Computed values

## monoclinic Sc<sub>2</sub>CrZrGe<sub>4</sub>Se<sub>12</sub> (C2, monoclinic), (10-1) surface
r2SCAN+rVV10 results
E<sub>surf</sub>: 0.38 J/m2

## CsGaSe<sub>2</sub>-mC64
HSE06 results
computed E<sub>g</sub> (direct): 2.88 eV
computed E<sub>g</sub> (with SOC): 2.81 eV

## monoclinic thallium gold sulfide (TlAuS<sub>2</sub>) (C2/m, monoclinic)
HSE06 results
volume: 28.6 Å^3/atom

## orthorhombic aluminum tantalum vanadium nitride (Al<sub>2</sub>TaVN<sub>4</sub>) (Pmmn, orthorhombic)
r2SCAN results
computed E<sub>g</sub> (direct): 1.10 eV